krypton in Fm3̄m
functional: PBEsol+D3(BJ)
mean atomic volume: 45.5 Å3/atom

Li2CdSi in F-43m
functional: PET-OMAD-S (machine-learned potential)
lowest zone-center optical phonon frequency (negative if imaginary): 196.8 cm⁻¹

PbGe7SeTe7 in Cm, -4.5% uniaxial strain along [100]
functional: DFT-PBEsol
remark: doubtful: the gap is so narrow that the bands may be inverted
hole effective mass mh* harmonically averaged over directions: 0.133 mₑ

MnAu₃ in Pm3̄m
functional: WC
remark: not the ground state
N(E) within ~0.2 eV of EF: 0.561 states/eV per atom
average band velocity magnitude at EF: 5.798 10⁵ m/s
spin polarization near EF: -43.91 %
maximum local spin moment: 3.985 μ_B